First-principles data

* Si(110) with all other surface sites terminated by H, reaction SnH3* + H* → SnH2* + H2(g) (elimination from an adsorbed fragment; the group's H leaves with the other site's H) at two bonded surface atoms (Si-SnH3 and Si-H), 1.25 nm² supercell: HSE06-D3(BJ)//r2SCAN+rVV10 with a ωB97M-V cluster correction (remark: not checked against measurements; the path's product lies well above the lowest) backward activation energy from the adsorbed product complex 0.24 eV
* hydroxylated α-Al2O3(0001), with 15.3 bridging OH per nm², C atom (in a molecule with no bond to the surface; bonded to 3 H and C; one of 3 alike) of intact adsorbed (2,4-dimethylpentadienyl)(ethylcyclopentadienyl)ruthenium, coverage 0.73 per nm²: PBEsol ΔSCF on r2SCAN+rVV10 geometries (remark: its lab check passed, but had no case like this) C 1s BE (vs. E_vac of the adsorbate-free surface, one-point calibration to experiment) 289.57 eV